HISS gives an N dangling bond (backed by two Si) near the interface of SiO2 on Si3N4 (6.0 Å into the amorphous Si3N4 from interface 2) (remark: one site in one model; shallow levels aren't counted) a stable charge with the Fermi level at the VBM of amorphous Si3N4 of 1 e and a stable charge with the Fermi level at the CBM of amorphous Si3N4 of -1 e.